Relaxed structures from a DFT study of these cases:
- W on Ga's site with added F near the interface of amorphous HfO2 on amorphous InGaZnO4
- W on Ga's site near the interface of amorphous HfO2 on amorphous InGaZnO4

They can include metastable forms and reference structures, such as a clean host or a free molecule. Learned potentials proposed many of the starting structures, and made any amorphous part.

A periodic cell (Ga19Hf40In20O160WZn20, charge -1), relaxed in r2SCAN:
260
Lattice="11 0 0 0 11 0 0 0 26.3517" pbc="T T T"
O 7.95 1.065 0.028
O 6.089 8.387 0.073
In 1.761 9.321 0.235
O 4.407 5.705 0.322
O 5.199 0.106 0.458
O 3.485 8.273 0.599
Ga 0.888 4.284 0.721
O 10.404 5.54 0.815
In 9.639 2.081 0.935
Zn 5.271 2.03 1.081
O 0.299 7.909 1.114
O 7.633 9.794 1.503
O 7.233 5.407 1.638
Zn 6.989 7.457 1.58
In 4.911 9.572 1.81
O 0.728 2.733 1.907
In 9.72 9.537 1.852
O 0.805 10.257 1.866
In 1.967 1.023 1.974
O 1.862 5.279 2.021
Zn 7.333 0.597 2.141
In 3.668 6.574 2.065
Ga 9.04 5.474 2.184
O 8.833 7.439 2.19
O 3.735 2.13 2.394
O 6.704 2.417 2.371
Ga 0.726 6.74 2.497
O 9.355 0.731 2.583
O 9.286 3.617 2.603
O 5.344 7.747 2.745
O 3.248 10.395 2.841
Zn 6.327 4.22 2.993
Zn 3.176 3.83 3.124
O 2.099 7.769 3.115
O 4.655 5.089 3.317
O 5.905 10.812 3.417
O 10.483 5.904 3.595
Ga 1.676 9.55 3.576
In 0.17 3.799 3.743
Zn 4.277 0.811 3.845
Zn 8.235 2.484 3.933
O 10.306 9.227 3.912
O 1.252 0.576 4.102
O 7.695 5.888 4.417
In 9.068 7.549 4.464
In 10.201 0.311 4.565
O 2 3.797 4.652
In 5.63 7.005 4.674
O 7.21 8.501 4.866
Ga 6.861 10.26 4.873
O 6.855 3.345 5.01
O 8.175 0.661 5.11
O 10.162 2.617 5.137
O 3.534 6.553 5.236
O 1.937 9.293 5.442
O 4.005 0.886 5.754
In 3.673 4.537 5.865
Ga 7.282 4.884 5.916
Zn 5.228 2.534 6.027
In 1.925 0.547 6.124
Ga 2.898 7.916 6.23
O 9.883 7.5 6.434
O 5.805 5.845 6.453
O 6.274 10.798 6.518
O 10.929 10.769 6.508
O 4.577 8.607 6.709
Zn 0.292 8.83 6.753
Ga 10.596 3.064 6.88
Ga 7.753 0.95 6.978
Ga 4.639 10.399 7.227
O 0.07 4.772 7.353
O 8.307 4.951 7.467
Ga 9.77 6.088 7.547
O 0.952 1.956 7.605
O 6.484 2.261 7.574
O 1.704 7.519 7.585
O 9.156 2.221 7.74
Zn 5.59 7.289 7.741
O 2.898 10.703 7.796
O 8.577 10.587 7.925
O 2.99 4.409 7.953
Zn 1.607 5.73 8.241
In 10.373 0.49 8.495
O 7.131 7.63 8.837
Zn 2.112 2.762 8.89
In 7.753 3.458 8.916
O 0.477 9.586 8.935
Zn 5.478 1.518 9.107
O 5.356 10.596 9.074
O 4.501 6.521 9.256
O 10.305 6.583 9.322
Ga 2.261 10.001 9.339
Ga 4.206 4.617 9.417
In 7.607 9.531 9.426
O 3.996 2.659 9.602
O 6.062 4.601 10.044
Ga 10.849 8.257 10.031
O 3.532 8.892 10.086
O 6.871 2.098 10.325
O 2.395 5.481 10.288
O 2.155 0.327 10.549
O 9.92 1.06 10.467
In 6.347 6.682 10.547
O 8.948 3.991 10.577
Ga 3.222 7.139 10.58
O 1.397 2.813 10.751
Ga 9.601 5.692 10.811
O 9.338 8.868 10.778
Ga 4.927 9.927 10.813
In 7.989 0.513 11.236
O 1.322 7.892 11.157
Zn 0.579 0.989 11.412
In 3.436 1.769 11.472
O 6.138 8.681 11.463
Zn 6.589 3.384 11.722
Ga 1.688 4.361 11.681
O 8.162 6.428 11.691
O 10.962 5.186 11.943
O 4.507 6.712 11.991
O 4.848 0.252 12.088
O 3.553 3.864 12.088
In 9.612 3.178 12.421
In 8.632 8.435 12.68
O 3.036 9.15 12.801
O 0.365 10.005 12.765
O 7.789 2.096 12.861
Ga 4.401 5.171 12.958
W 1.355 8.525 13
O 8.255 10.519 13.143
O 10.778 1.659 13.165
O 6.164 4.533 13.212
O 2.613 1.194 13.286
Zn 5.51 8.1 13.254
O 10.59 7.545 13.352
O 2.065 6.681 13.504
O 1.287 3.966 13.591
Zn 7.742 5.802 13.739
Zn 3.722 10.688 13.851
Zn 10.093 10.927 13.89
O 9.375 4.602 13.985
O 7.255 7.642 13.956
Hf 0.241 5.707 14.12
Hf 1.416 2.158 14.48
Hf 7.396 0.966 14.639
O 4.237 5.461 14.797
O 1.581 8.658 14.924
O 4.659 8.288 14.994
O 5.605 2.23 15.09
Hf 5.698 4.205 15.414
Hf 3.034 7.103 15.381
O 0.627 0.346 15.49
O 8.91 10.919 15.518
O 6.049 10.798 15.638
O 8.391 2.412 15.695
O 7.335 5.244 15.717
O 3.373 10.739 15.793
O 2.854 2.617 15.875
O 0.03 2.854 15.901
O 1.654 5.627 15.87
O 10.204 6.05 15.877
Hf 9.203 4.286 16.187
Hf 4.467 1.241 16.516
Hf 9.986 1.2 16.592
Hf 5.808 8.976 16.603
Hf 1.243 9.79 16.716
O 7.497 8.066 16.915
O 2.391 7.887 17.176
O 10.77 8.291 17.164
O 5.401 4.246 17.335
Hf 0.576 6.447 17.449
Hf 1.78 3.417 17.486
O 10.886 4.381 17.642
O 5 7.323 17.612
O 10.545 10.659 17.828
O 5.832 1.43 18.011
O 8.319 4.629 17.951
Hf 6.763 6.091 18.071
Hf 9.01 8.771 18.146
O 2.368 10.383 18.221
O 9.312 2.001 18.312
O 3.467 2.31 18.268
O 5.165 9.838 18.396
O 2.121 5.194 18.555
O 7.998 10.453 18.555
O 1.011 2.061 18.663
Hf 3.551 8.525 18.956
Hf 5.241 3.204 19.142
O 8.108 7.186 19.17
Hf 9.861 3.778 19.3
O 10.586 6.164 19.303
O 5.839 5.322 19.634
Hf 6.335 0.237 19.71
Hf 9.686 0.43 19.655
Hf 2.564 0.877 19.673
O 1.648 7.829 19.665
O 9.962 8.999 19.957
O 6.865 2.494 20.148
O 4.574 1.266 20.343
Hf 1.396 5.816 20.372
O 8.634 4.763 20.497
O 4.29 7.584 20.547
O 3.034 9.943 20.541
O 0.557 0.176 20.573
O 0.433 4.081 20.722
O 9.727 2.212 20.761
O 4.198 3.829 20.763
O 8.115 0.192 20.924
Hf 9.259 6.661 20.894
Hf 0.776 9.142 21.038
O 2.29 2.025 21.378
O 6.005 9.904 21.382
Hf 4.706 5.73 21.542
Hf 7.578 3.521 21.737
O 0.162 7.04 21.731
O 7.939 7.826 21.833
Hf 0.406 2.279 21.891
O 2.579 5.968 21.956
O 6.543 5.201 22.229
Hf 4.199 9.244 22.214
Hf 4.159 2.337 22.303
Hf 7.924 9.772 22.377
O 10.103 9.554 22.536
O 2.1 8.713 22.561
O 4.069 0.231 22.81
O 8.978 5.601 22.813
O 6.197 2.429 22.871
O 5.102 7.394 23.016
O 8.786 2.859 23.231
O 4.172 4.288 23.171
O 0.625 0.818 23.427
Hf 1.547 6.987 23.444
O 0.465 3.418 23.519
Hf 7.293 6.71 23.537
O 8.548 0.097 23.991
O 7.271 8.759 24.086
O 3.289 2.117 24.268
Hf 9.707 4.429 24.352
Hf 10.428 10.399 24.365
O 4.005 9.279 24.453
O 6.156 0.308 24.559
Hf 7.374 1.984 24.571
O 0.12 6.028 24.569
O 2.974 6.354 24.652
O 5.934 5.845 24.822
Hf 4.164 0.248 24.863
O 0.649 8.623 24.868
Hf 1.227 2.034 25.001
Hf 3.998 4.326 25.139
O 8.541 6.368 25.197
Hf 4.624 7.424 25.248
O 8.186 3.663 25.51
O 5.538 3.057 25.767
Hf 7.304 10.023 25.785
O 10.854 0.735 25.899
O 10.73 3.284 25.89
Hf 10.193 7.256 25.878
O 9.336 9.238 25.896
O 2.261 3.68 25.979
O 2.433 0.4 26.118
Zn 6.774 4.786 26.245

A periodic cell (Ga19Hf40In20O160WZn20, charge +2, net moment 1 μB), relaxed in r2SCAN:
260
Lattice="11 0 0 0 11 0 0 0 26.3517" pbc="T T T"
O 7.84 1.039 0.065
O 6.024 8.387 0.108
In 1.705 9.305 0.235
O 4.375 5.698 0.422
O 5.162 0.076 0.453
Ga 0.849 4.33 0.721
O 3.422 8.26 0.654
In 9.502 2.16 0.9
O 10.343 5.575 0.864
Zn 5.215 2.015 0.995
O 0.202 7.943 1.119
O 7.604 9.765 1.533
Zn 6.969 7.515 1.603
O 7.169 5.437 1.686
In 4.826 9.56 1.819
O 0.735 10.283 1.85
In 1.87 1.036 1.905
In 9.681 9.559 1.862
O 0.74 2.838 1.99
O 1.829 5.359 1.988
Zn 7.252 0.587 2.073
O 3.643 2.152 2.196
Ga 8.983 5.503 2.232
In 3.631 6.589 2.186
O 8.781 7.453 2.301
O 6.595 2.413 2.373
Ga 0.653 6.772 2.485
O 9.248 0.836 2.631
O 9.206 3.654 2.659
O 5.339 7.739 2.787
O 3.196 10.442 2.836
Zn 2.936 3.773 2.902
Zn 6.175 4.215 2.865
O 1.995 7.82 3.135
O 5.836 10.85 3.401
O 4.507 4.876 3.473
O 10.453 5.923 3.634
Ga 1.617 9.606 3.578
Zn 4.23 0.943 3.706
Zn 8.109 2.452 3.845
In 0.097 3.842 3.795
O 10.324 9.286 3.934
O 1.224 0.599 4.091
O 7.664 5.97 4.529
In 9.109 7.596 4.509
In 10.185 0.377 4.579
O 1.993 3.982 4.602
In 5.777 7.157 4.745
Ga 6.832 10.363 4.838
O 3.664 6.785 4.985
O 7.275 8.634 4.99
O 6.78 3.259 5.08
O 8.159 0.68 5.202
O 10.222 2.608 5.202
O 3.747 1.727 5.4
O 2.043 9.4 5.458
In 3.669 4.767 5.558
Ga 7.275 4.814 5.907
In 2.015 0.63 6.07
Zn 5.438 2.155 6.073
Ga 2.99 7.978 6.15
O 5.983 0.082 6.339
O 5.662 5.621 6.362
O 9.945 7.497 6.454
O 10.964 10.758 6.497
O 4.745 8.464 6.73
Zn 0.38 8.806 6.702
Ga 10.668 3.024 6.937
Ga 7.756 0.976 7.053
O 0.119 4.738 7.389
O 8.337 4.927 7.428
Ga 4.865 10.14 7.439
Ga 9.818 6.064 7.543
O 1.835 7.416 7.459
O 1.019 1.901 7.644
O 3.32 4.408 7.597
O 6.482 2.223 7.725
Zn 5.642 7.018 7.736
O 3.142 10.756 7.699
O 9.201 2.171 7.767
O 8.46 10.563 8.006
Zn 1.787 5.562 8.051
In 10.376 0.389 8.438
O 7.19 7.434 8.805
O 0.566 9.509 8.837
In 7.83 3.451 8.935
Zn 2.126 2.231 9.137
O 5.679 10.403 9.077
Ga 4.279 4.488 9.242
O 4.571 6.403 9.239
Ga 2.332 9.984 9.183
O 10.311 6.598 9.305
Zn 5.537 1.4 9.411
In 7.652 9.312 9.443
O 3.999 2.623 9.605
O 3.586 8.835 9.892
O 6.143 4.488 9.995
Ga 10.926 8.231 10.006
O 2.442 5.351 10.102
O 2.215 0.392 10.324
O 7.101 2.023 10.349
O 10.051 0.9 10.423
Ga 3.231 7.058 10.446
O 9.085 3.94 10.585
In 6.391 6.557 10.564
O 9.393 8.912 10.729
Ga 9.691 5.656 10.785
Ga 4.887 9.838 10.787
O 1.445 2.688 10.954
O 1.42 7.845 11.088
In 8.189 0.539 11.322
O 6.252 8.71 11.336
O 5.067 0.491 11.488
Zn 0.651 0.739 11.462
In 3.459 1.774 11.626
Ga 1.769 4.356 11.626
O 8.257 6.423 11.649
Zn 6.739 3.337 11.748
O 0.085 5.213 11.909
O 4.556 6.742 11.895
O 3.583 3.895 12.135
In 9.844 3.182 12.44
O 3.149 9.224 12.581
In 8.795 8.406 12.695
O 0.475 9.973 12.688
O 7.983 2.12 12.883
Ga 4.43 5.25 12.948
W 1.538 8.49 12.97
O 6.204 4.568 13.142
O 8.389 10.489 13.135
O 10.933 1.583 13.168
Zn 5.631 8.129 13.202
O 10.724 7.576 13.342
O 2.88 0.987 13.483
O 2.166 6.721 13.458
O 1.339 3.942 13.579
Zn 7.824 5.776 13.671
O 7.34 7.621 13.889
O 9.475 4.612 13.951
Zn 10.294 10.859 13.956
Hf 0.374 5.714 14.114
Zn 3.541 10.32 14.298
Hf 1.553 2.133 14.467
Hf 7.584 0.995 14.671
O 4.341 5.592 14.781
O 4.616 8.552 14.789
O 1.814 8.811 14.883
O 5.789 2.276 15.047
Hf 5.752 4.249 15.36
O 9.141 10.991 15.512
O 0.807 0.347 15.582
Hf 3.201 7.182 15.624
O 8.563 2.435 15.74
O 7.396 5.261 15.673
O 6.296 10.829 15.651
O 2.974 2.693 15.838
O 1.715 5.719 15.85
O 10.254 6.067 15.812
O 0.221 2.882 15.866
Hf 9.246 4.328 16.142
O 3.761 10.67 16.192
Hf 4.595 1.413 16.532
Hf 5.635 9.191 16.645
Hf 10.155 1.296 16.682
Hf 1.033 9.713 16.837
O 7.222 8.04 17.063
O 4.523 7.477 17.217
O 2.095 7.907 17.249
O 10.548 8.252 17.164
O 5.424 4.196 17.272
Hf 1.8 3.446 17.439
Hf 0.499 6.446 17.446
O 10.849 4.367 17.614
O 8.329 4.681 17.925
O 10.447 10.646 17.878
Hf 6.85 6.054 18.036
O 5.828 1.443 18.059
Hf 8.857 8.778 18.208
O 3.453 2.362 18.275
O 2.186 10.326 18.292
O 9.292 2.015 18.352
O 0.985 1.99 18.474
O 2.063 5.223 18.549
O 5.119 9.778 18.554
O 7.889 10.475 18.611
Hf 3.373 8.577 18.996
Hf 5.214 3.254 19.169
O 8.08 7.152 19.208
Hf 9.833 3.805 19.326
O 10.534 6.128 19.325
O 5.761 5.377 19.533
Hf 9.567 0.446 19.699
Hf 2.509 0.896 19.656
O 1.536 7.852 19.75
Hf 6.243 0.219 19.795
O 9.861 9.018 19.986
O 6.809 2.54 20.182
O 4.512 1.286 20.355
Hf 1.343 5.822 20.384
O 8.569 4.766 20.492
O 4.186 7.59 20.531
O 0.456 0.224 20.594
O 2.958 9.982 20.569
O 0.416 4.045 20.696
O 9.639 2.245 20.811
O 4.154 3.866 20.772
Hf 9.209 6.645 20.943
O 8.022 0.211 20.992
Hf 0.663 9.179 21.099
O 2.23 2.035 21.345
O 5.936 9.89 21.445
Hf 4.625 5.763 21.55
Hf 7.536 3.534 21.773
O 0.088 7.017 21.776
Hf 0.348 2.249 21.899
O 7.891 7.818 21.87
O 2.512 5.969 21.984
O 6.467 5.218 22.202
Hf 4.113 9.242 22.237
Hf 4.094 2.357 22.313
Hf 7.849 9.768 22.426
O 2.024 8.711 22.581
O 10.043 9.561 22.567
O 3.986 0.228 22.82
O 8.888 5.556 22.836
O 6.12 2.44 22.879
O 5.027 7.382 23.026
O 4.102 4.303 23.19
O 8.671 2.869 23.324
O 0.576 0.811 23.447
O 0.376 3.404 23.529
Hf 7.202 6.698 23.539
Hf 1.489 6.98 23.468
O 8.476 0.069 24.037
O 7.184 8.732 24.116
O 3.23 2.123 24.278
Hf 9.646 4.411 24.392
Hf 10.363 10.416 24.402
O 6.086 0.297 24.549
O 3.927 9.261 24.481
Hf 7.245 2.005 24.616
O 0.051 6.019 24.588
O 2.915 6.346 24.706
O 5.846 5.826 24.846
Hf 4.09 0.239 24.855
O 0.58 8.618 24.884
Hf 1.174 2.053 25.006
Hf 3.963 4.346 25.159
O 8.457 6.324 25.229
Hf 4.552 7.423 25.301
O 5.532 3.049 25.715
O 8.199 3.603 25.67
Hf 7.232 10.013 25.79
O 10.764 0.788 25.923
O 10.716 3.318 25.929
Hf 10.119 7.26 25.875
O 9.266 9.229 25.908
O 2.229 3.685 26.002
O 2.354 0.382 26.102
Zn 6.809 4.859 26.239

A periodic cell (Ga19Hf40In20O160WZn20, charge +3), relaxed in r2SCAN:
260
Lattice="11 0 0 0 11 0 0 0 26.3517" pbc="T T T"
O 7.94 1.066 0.066
O 6.085 8.413 0.126
In 1.739 9.302 0.289
O 5.205 0.121 0.524
O 4.43 5.73 0.459
Ga 0.841 4.353 0.726
O 3.469 8.266 0.705
O 10.339 5.585 0.858
Zn 5.245 2.073 1.045
In 9.59 2.141 0.953
O 0.207 7.95 1.142
O 7.645 9.8 1.533
Zn 6.986 7.503 1.615
O 7.193 5.438 1.665
In 1.884 1.051 1.933
In 4.862 9.583 1.865
In 9.699 9.553 1.891
O 0.744 10.293 1.874
O 0.725 2.844 1.985
O 1.836 5.38 1.988
Zn 7.276 0.615 2.07
O 3.65 2.174 2.214
Ga 8.998 5.518 2.234
In 3.65 6.609 2.242
O 8.786 7.466 2.323
O 6.623 2.43 2.407
Ga 0.668 6.788 2.511
O 9.263 0.848 2.668
O 9.217 3.671 2.662
O 5.378 7.757 2.803
O 3.207 10.46 2.849
Zn 2.938 3.793 2.899
Zn 6.204 4.243 2.885
O 2.005 7.841 3.154
O 5.854 10.869 3.417
O 4.513 4.888 3.463
O 10.459 5.941 3.647
Ga 1.617 9.633 3.587
Zn 4.245 0.961 3.719
In 0.098 3.859 3.797
Zn 8.128 2.476 3.875
O 10.339 9.293 3.953
O 1.216 0.649 4.091
O 7.658 6.003 4.549
In 9.122 7.612 4.536
In 10.18 0.397 4.587
O 1.989 4.027 4.595
In 5.809 7.203 4.771
Ga 6.83 10.396 4.87
O 3.702 6.833 4.955
O 7.297 8.672 5.035
O 6.775 3.295 5.073
O 8.152 0.71 5.236
O 10.206 2.659 5.21
O 3.737 1.761 5.394
O 2.063 9.463 5.441
In 3.668 4.809 5.531
Ga 7.267 4.837 5.92
In 2.011 0.667 6.067
Zn 5.416 2.205 6.069
Ga 2.995 8.03 6.104
O 5.953 0.113 6.357
O 5.633 5.614 6.362
O 9.912 7.539 6.501
O 10.953 10.753 6.466
O 4.727 8.511 6.748
Zn 0.394 8.811 6.724
Ga 10.658 3.096 6.94
Ga 7.695 1.033 7.07
O 8.338 4.944 7.426
O 1.826 7.452 7.382
O 0.076 4.795 7.496
Ga 4.806 10.2 7.47
O 1.009 1.948 7.599
O 3.3 4.455 7.566
Ga 9.773 6.129 7.617
O 9.19 2.205 7.736
O 6.431 2.295 7.724
Zn 5.5 7.001 7.729
O 3.075 10.768 7.722
Zn 1.776 5.632 8.059
O 8.389 10.657 8.085
In 10.374 0.415 8.352
O 7.121 7.32 8.719
O 0.525 9.548 8.818
In 7.854 3.461 8.901
Zn 2.079 2.239 9.14
Ga 4.375 4.452 9.104
O 5.613 10.443 9.102
In 7.431 9.26 9.214
Ga 2.299 9.997 9.242
O 4.49 6.36 9.278
O 10.146 6.74 9.398
Zn 5.494 1.409 9.506
O 3.956 2.699 9.614
O 6.154 4.467 9.941
Ga 10.727 8.432 10.048
O 3.558 8.858 9.964
O 2.177 5.603 10.07
O 7.202 1.941 10.248
O 2.21 0.457 10.323
O 10.177 0.945 10.306
In 6.291 6.556 10.535
Ga 3.159 7.117 10.508
O 9.118 9.158 10.621
O 8.918 4.013 10.694
Ga 9.574 5.724 10.845
O 1.357 2.798 10.902
O 1.238 8.099 11.12
O 6.328 8.781 11.097
Ga 4.764 9.899 11.082
In 8.441 0.7 11.289
O 5.022 0.699 11.426
Zn 0.686 0.754 11.512
Ga 1.645 4.5 11.468
Zn 6.854 3.373 11.641
In 3.365 1.916 11.674
O 8.127 6.514 11.678
O 4.516 6.695 11.919
O 10.968 5.227 11.962
O 3.333 4.008 12.198
In 8.068 8.547 12.414
O 0.187 9.967 12.545
In 9.818 3.294 12.575
O 3.897 9.388 12.685
O 7.921 2.157 12.849
Ga 4.453 5.169 12.972
O 8.055 10.554 12.961
O 10.666 1.493 13.053
O 6.209 4.488 13.118
W 0.992 8.367 13.064
O 1.9 6.716 13.173
O 2.448 1.052 13.34
Zn 5.109 8.088 13.393
O 10.439 7.579 13.499
O 0.949 3.802 13.769
Zn 7.655 5.897 13.817
O 6.921 7.673 13.879
Zn 10.003 10.825 13.897
O 9.275 4.749 13.978
Hf 0.367 5.646 14.186
Zn 3.29 10.415 14.157
Hf 7.132 0.996 14.467
Hf 1.188 1.978 14.597
O 1.659 8.99 14.635
O 5.285 2.016 14.698
O 4.44 5.322 14.812
Hf 5.916 3.872 15.307
O 4.479 8.258 15.264
O 8.638 10.982 15.367
O 0.407 0.206 15.51
O 10.375 2.534 15.62
O 7.674 2.642 15.579
O 1.793 5.869 15.723
O 5.913 10.761 15.665
O 7.286 5.287 15.865
O 10.262 5.943 15.886
O 2.491 2.526 16.011
O 3.152 10.815 16.033
Hf 9.203 4.165 16.073
Hf 3.687 6.694 16.138
Hf 4.463 1.294 16.528
Hf 9.744 0.943 16.671
Hf 5.876 8.98 16.662
Hf 1.355 9.788 16.784
O 7.619 8.133 16.927
O 4.968 3.472 16.964
O 10.852 8.248 17.115
O 2.48 7.952 17.274
O 0.149 4.171 17.428
Hf 0.622 6.365 17.37
O 5.199 6.98 17.41
Hf 2.016 3.373 17.768
O 8.652 4.637 17.9
Hf 7.148 6.059 17.904
O 10.645 10.616 17.887
O 5.831 1.2 18.03
Hf 9.155 8.792 18.179
O 9.371 1.996 18.316
O 3.48 2.051 18.393
O 2.288 5.311 18.43
O 2.317 10.323 18.422
O 5.229 9.542 18.49
O 8.136 10.528 18.481
O 1.038 2.148 18.969
O 6.125 4.887 19.033
Hf 5.346 3.043 19.1
Hf 3.445 8.528 19.12
Hf 10.137 3.748 19.243
O 8.309 7.165 19.159
O 10.751 6.04 19.25
Hf 9.764 0.446 19.736
O 1.525 7.964 19.743
Hf 6.394 0.163 19.786
Hf 2.622 0.799 19.832
O 9.966 9.106 20.019
O 6.947 2.336 20.148
O 3.846 6.891 20.242
O 4.664 1.179 20.45
O 8.784 4.667 20.435
Hf 1.622 5.974 20.359
O 0.628 0.164 20.697
O 0.639 4.151 20.719
O 3.236 9.858 20.664
O 9.814 2.241 20.785
O 4.378 3.8 20.759
Hf 9.352 6.542 20.901
O 8.17 0.121 20.951
Hf 0.683 9.155 21.207
O 6.036 9.819 21.443
O 2.398 2.012 21.492
Hf 7.658 3.494 21.671
O 0.188 7.026 21.75
Hf 4.567 5.631 21.762
O 8.044 7.765 21.839
Hf 0.504 2.376 21.894
O 6.545 5.204 22.084
O 2.473 5.809 22.162
Hf 4.245 2.318 22.367
Hf 4.229 9.325 22.426
Hf 7.961 9.701 22.407
O 2.149 8.678 22.626
O 10.126 9.512 22.632
O 8.955 5.525 22.792
O 4.118 0.257 22.931
O 6.263 2.444 22.877
O 5.048 7.391 22.92
O 8.809 2.849 23.233
O 4.178 4.243 23.257
O 0.62 0.855 23.471
Hf 7.269 6.675 23.481
Hf 1.54 6.963 23.527
O 0.486 3.453 23.56
O 8.54 0.076 24.017
O 7.207 8.724 24.079
O 3.313 2.125 24.367
Hf 9.704 4.412 24.356
Hf 10.434 10.445 24.436
O 6.155 0.332 24.617
Hf 7.406 1.973 24.562
O 0.091 6.028 24.615
O 4.024 9.293 24.579
O 5.882 5.868 24.819
O 2.981 6.362 24.75
O 0.633 8.64 24.923
Hf 4.163 0.29 24.995
Hf 1.228 2.062 25.027
Hf 3.989 4.349 25.245
O 8.502 6.353 25.167
Hf 4.613 7.429 25.38
O 8.206 3.639 25.543
O 5.556 3.114 25.791
Hf 7.299 10.018 25.793
O 10.727 3.315 25.927
Hf 10.14 7.274 25.878
O 9.3 9.242 25.9
O 10.836 0.787 25.96
O 2.25 3.708 26.047
O 2.397 0.379 26.162
Zn 6.826 4.835 26.219
